1. hydrogen interstitial (H_i) in amorphous Sn-Zn oxide with Sn:Zn = 1:2, 154-atom sample no. 3: DD-PBE0 + transition-state theory with r2SCAN prefactors (remark: a learned potential made the glass; the activation energy is too high, to judge by measurements on In-Ga-Zn oxides) log₁₀(D / cm² s⁻¹) at 100 °C for E_F = E_CBM, including trapping at q = -1 -20.8, log₁₀(D / cm² s⁻¹) at 200 °C for E_F = E_CBM, including trapping at q = -1 -16.6, log₁₀(D / cm² s⁻¹) at 300 °C for E_F = E_CBM, including trapping at q = -1 -13.8, log₁₀(D / cm² s⁻¹) at 400 °C for E_F = E_CBM, including trapping at q = -1 -11.9
2. monoclinic gallium(III) oxide, defect pair of a calcium dopant on a gallium site and a chlorine dopant on an oxygen site, charge +1, spin 1/2, on the O site with 3 Ga at a mean 1.91 Å and the Ga site with 6 O at a mean 2.00 Å, about C1 symmetry, nucleus: Ga with 4 O at 1.83 to 1.87 Å, 4.32 Å from the atom with the most spin: PBEsol on HSE06 geometries (remark: the isotropic part lacks core polarization) A_iso(⁶⁹Ga) -8.22 MHz, ⁶⁹Ga anisotropic hyperfine parameter b (A∥ = a + 2b) 1.30 MHz